rev-vdW-DF2//r²SCAN+rVV10 predicts that the etch step *CuCl + *Cl → CuCl2(g) (the Cu is an adatom, and takes Cl from the terrace) on Cu(100) at a terrace loading of 1.0 Cl/nm² (surface unit cell of 1.01 nm²) (remark: not checked against measurements; its electronic state is in doubt; the open-shell product is less sure) has a reaction energy including product desorption of 3.22 eV and a desorption energy (E_des) of the gas-phase product of 3.25 eV.
rev-vdW-DF2 gives the reaction CH2NH* → CH2* + NH* on Al/Rh-terminated RhAl(110) (remark: not checked against measurements) a reaction energy for separately adsorbed reactants and products of 0.01 eV.
RPBE//rev-vdW-DF2 gives the reaction Hf(N(CH3)2)(NH2)* → Hf(N(CH3)2)* + NH2* on Hf/N-terminated HfN(100) (remark: this method puts whole depositions too far uphill; the program warned about an electronic state) a reaction energy for separately adsorbed reactants and products of 1.39 eV.
r²SCAN+rVV10//rev-vdW-DF2 gives CHCCC* → CHC* + C2* on Al-terminated Al₃Ta(110) (remark: not checked against measurements) a reaction energy for separately adsorbed reactants and products of 0.61 eV.
RPBE//rev-vdW-DF2 predicts that Mo(cyclo[CCHCHCHCH])* → Mo* + cyclo[CCHCHCHCH]* on Si-terminated Mo₃Si(110) (remark: this method puts whole depositions too far uphill) has a reaction energy for separately adsorbed reactants and products of 1.67 eV.
optB88-vdW//r²SCAN+rVV10 gives the reaction HfCl4 → HfCl3* + Cl* at a full inhibitor layer of diethyl disulfide (bound by Et2S2 → 2 C2H5S*; 2.7 per nm²) on clean (110) surface of tungsten (1.48 nm² surface unit cell) (remark: not checked against measurements; the inhibitors move aside, over an unknown barrier) a reaction energy with the products still adsorbed, referenced to the separated reactants of -0.44 eV.
optB88-vdW//r²SCAN+rVV10 predicts that the reaction O-H* + HfCl4 → O-HfCl3* + HCl at a full inhibitor layer of (dimethylamino)trimethylsilane (bound by SiMe3(NMe2) + H* → SiC3H9* + C2H7N; 2.8 per nm²) on Cu2O(100) with 5.6 bridging OH per nm² (a model of copper's native oxide) (1.43 nm² cell) (remark: not checked against measurements; the separated products may be too high) has a reaction energy from the separated reactants to the separated products of 1.65 eV.
rev-vdW-DF2 predicts that CHCHCHC* decomposition to CHCHC* and CH* over the Si-terminated (210) facet of HfSi (lattice parameters ordered b < c < a) (remark: not checked against measurements) has a reaction energy for separately adsorbed reactants and products of 0.25 eV.
r²SCAN+rVV10 predicts that the reaction O-H* + Hf(NMe2)4 → O-Hf(NMe2)3* + HNMe2 (Hf(NMe2)4 = tetrakis(dimethylamido)hafnium) at a full inhibitor layer of butylphosphonic acid (bound by BuPO3H2 + OH* → PC4H10O3* + H2O; 3.4 per nm²), less one molecule per cell, on amorphous SiO₂ with 4.1 OH/nm² (1.45 nm² surface unit cell) (remark: not checked against measurements; one patch of a glass that a learned potential made; the separated products may be too high; the slab has a lower form) has a reaction energy from the separated reactants to the separated products of -1.01 eV.
optB88-vdW//r²SCAN+rVV10 predicts that the reaction MoCl5 → MoCl5* (in which the surface's Si-N bond parts) on amorphous Si3N4 with 4.3 NH2 and 4.3 NH per nm² (1.16 nm² cell) (remark: not checked against measurements; its edge-sharing tetrahedra may be unusually reactive; one patch of a glass that a learned potential made; the slab has a lower form) has a reaction energy with the products still adsorbed, referenced to the separated reactants of -1.64 eV.
r²SCAN+rVV10//rev-vdW-DF2 gives CH₃N(CH₂)CH₃* → CH₃N(CH)CH₃* + H* on Al/Co-terminated CoAl(110) (remark: not checked against measurements; the slab's lower magnetic state isn't used) a reaction energy for separately adsorbed reactants and products of -0.28 eV.
rev-vdW-DF2 gives the reaction H2* + Br* → HBr* + H* on Mo(110) (remark: not checked against measurements) a reaction energy for separately adsorbed reactants and products of 1.55 eV.